A surface Ti atom (bonded to 5 O, and to N of the adsorbate; 1.5 Å below the adsorbate-free surface's top heavy atom) beside intact adsorbed trimethyl(pyrrolidino)silane on hydroxyl-covered anatase TiO₂(001) with a terminal OH density of 4.7 × 10¹⁴ cm⁻² (adsorbate coverage of 0.78 per nm²) was studied in HSE06 ΔSCF on r2SCAN+rVV10 geometries (remark: its lab check passed, but had no case like this; the real surface's full reconstruction is left out; its calibration, in a metal, may not carry over; at best metastable, as a reacted form is lower; less sure for a transition metal in a compound), where its core-level Ti 2p3/2 binding energy (from the vacuum level of the adsorbate-free surface, calibrated to one measured line) equals 463.59 eV.